Computed values

## gas-phase oxidative addition Ru(C2H5)Cp(CO) + H2O → RuH(C2H5)Cp(OH)(CO)
ωB97X-D3(BJ) results
entropy of activation at 298 K with respect to the free reactants (singlet channel, 1 bar standard state): -148.7 J/(mol K)
vibrational zero-point component of Δ‡H on the singlet PES referenced to the separated reactants: 1.7 kJ/mol

## NH on Al/Rh-terminated RhAl(110)
r2SCAN+rVV10//rev-vdW-DF2 results
remark: the same calculation in rev-vdW-DF2 missed its lab check
formation energy relative to NH$_3$(g) and H$_2$(g): -0.29 eV